* structural model 2 of SiO2 on (001)-oriented Si, Si atom (bonded to 1 H at 1.49 Å, 1 O at 1.64 Å and 2 Si at 2.32 to 2.47 Å; bonded to the added H; 1.5 Å into the Si from the interface) at interstitial H (charge 0; spin moment 1 μB; 1.9 Å into the Si from the interface) in a stack: HSE06 hybrid DFT (remark: one small model of the interface) silicon partial atomic charge (IAO scheme, ground state) 0.69 e
* SiO2/4H-SiC(11-20) structure after nitridation, Si atom (bonded to 1 N at 1.77 Å and 2 C at 1.90 to 1.91 Å; 0.0 Å from the defect's centre; 0.7 Å into the 4H-SiC from the interface) at a Si dangling bond (backed by two C and one N) (charge 0; spin moment 1 μB; 0.7 Å into the 4H-SiC from the interface) in a stack: HSE06 hybrid DFT (remark: one small model of the interface) silicon partial atomic charge (IAO scheme, ground state) 0.87 e